At the r2SCAN meta-GGA level, InSc2Y3N6 (space group Cmmm, orthorhombic) shows a volume of 13 Å³/atom.
According to SevenNet-0 (machine-learned potential), GaZn3Zr2 (space group Pmm2, orthorhombic) has a volume of 18 Å³/atom.
At the HSE06 hybrid DFT level, Ba2Ta2O7 (space group Imma) shows a volume of 15 Å³/atom.
At the r2SCAN meta-GGA level, Cd7MgS8 (space group P3m1, trigonal) shows an a of 8.290 Å, a lattice parameter c of 6.731 Å, a crystal density of 4.425 g/cc and a mean nearest-neighbor separation of 2.514 Å.
At the HSEsol level, selenium (space group C2221, orthorhombic) shows a computed electronic band gap of 2.1 eV. Experimentally, Se (grey selenium) has a band gap of 1.8 eV (300 K).
At the LDA+U level, TiHf2O6 (space group C2/m, monoclinic) shows a computed electronic band gap of 3.3 eV.
According to DFT-LDA, delafossite CuYO2 (space group R-3m, rhombohedral) (-2% strain applied along the [11-20] axis) has a computed electronic band gap of 2.6 eV. Experiment gives unstrained CuYO2 (phase not stated) an optical gap of 3.5 eV.
At the DFT (PBEsol) level, Mg4GeSe2S3 (space group Cm) (remark: doubtful) shows a direction-averaged optical dielectric constant of 10.75 and a static refractive index n(0) averaged over directions of 3.279.
According to SCAN+rVV10, PtZrGe (space group P-62m, hexagonal) has a N(E) within ~0.2 eV of EF of 0.369 states/eV per atom.
At the r2SCAN meta-GGA level, MgBaO2 (space group P4/nmm, tetragonal) shows a volume of 15 Å³/atom.
At the PBEsol+SOC level, ZnAuTiMg (space group F-43m, cubic) shows a C44 of 82.88 GPa, a νH of 0.320, a longitudinal wave velocity of the polycrystalline aggregate of 4.529 km s⁻¹, a transverse acoustic velocity vT in polycrystalline form of 2.332 km s⁻¹ and a Debye characteristic temperature from elastic data of 307.6 K.
At the r2SCAN+rVV10 level, TiZrS2Se2 (space group P3m1, trigonal) shows a crystal density of 4.379 g/cc, a mean nearest-neighbor separation of 2.538 Å, an a of 3.618 Å, a lattice parameter c of 24.16 Å and a Zr-site bond length averaged over the 6 nearest neighbours of 2.605 Å.
At the PBEsol+U level, ZnCdMg2Se4 (space group P-42m, tetragonal) shows a conduction-band effective mass of 0.14 m0.
At the DFT (PBEsol) level, SnNbHf (space group I4mm, tetragonal) shows a volume of 20 Å³/atom.
At the PBEsol+DMFT level, AlGaCuTi (space group Pmmm, orthorhombic) shows a largest screened d-shell local moment in the paramagnetic phase of 0.178 μB, a largest instantaneous d-electron local moment of 1.664 μB and a mass enhancement factor of 1.147.
At the MACE-MPA-0 (machine-learned potential) level, RhMn3 (space group Pm-3m, cubic) (+0.75% (001) biaxial strain) (remark: without LO-TO splitting) shows an ω_max(Γ) of 180 1/cm.